Calculated properties

We ran RPBE on a (211) slab of TmNiB4 (space group No. 55) (remark: on (211), next to B and Tm) and found that its E_ads(dissociated H2S, adjacent fragments, RPBE) is -2.10 eV.